Crystal, Space group, Case, Method, Result
BeCd6Te7, "R3, No. 146", cell parameters taken from BeHg6Te7, PBEsol, average distance from each atom to its closest neighbor 2.683 Å; mean distance between the cadmium site and the 4 closest atoms 2.813 Å
Ta5C3P2, "R-3m, No. 166", "+3% [0001] uniaxial strain, lateral dimensions fixed", r2SCAN, average distance from each atom to its closest neighbor 2.311 Å; distance from phosphorus to the closest atom in its first coordination shell 2.581 Å; longest P–X distance (X = first-shell neighbor) 2.591 Å
HfZr2PtS8, "P2/m, No. 10", cell parameters taken from HfZr2PtSe8, r²SCAN+D3(BJ), average distance from each atom to its closest neighbor 2.513 Å; mean distance between the sulfur site and the 3 closest atoms 2.546 Å
Pt2Cu4Al, "R3m, No. 160", cell parameters taken from Ni2Cu4Al, PBEsol, average distance from each atom to its closest neighbor 2.440 Å; mean distance between the platinum site and the 12 closest atoms 2.623 Å
CoNi4, "I4/m, No. 87", +3% shear deformation between [110] and [001], PBEsol, average distance from each atom to its closest neighbor 2.409 Å; distance from cobalt to the closest atom in its first coordination shell 2.412 Å; longest Co–X distance (X = first-shell neighbor) 2.478 Å
NiAuAl4, "P3m1, No. 156", cell parameters taken from NiCuAl4, r2SCAN, average distance from each atom to its closest neighbor 2.561 Å; mean distance between the gold site and the 12 closest atoms 2.751 Å
CrB-type ZrSi, -, "+2.25% [100] uniaxial strain, lateral dimensions fixed", r2SCAN, average distance from each atom to its closest neighbor 2.599 Å; distance from silicon to the closest atom in its first coordination shell 2.446 Å; longest Si–X distance (X = first-shell neighbor) 2.942 Å
KBa2BiO5, "Immm, No. 71", "(010) biaxial strain, ε_∥ = -1.5%, ε_⊥ = 0", HSE06, average distance from each atom to its closest neighbor 2.306 Å; distance from bismuth to the closest atom in its first coordination shell 2.084 Å; longest Bi–X distance (X = first-shell neighbor) 2.104 Å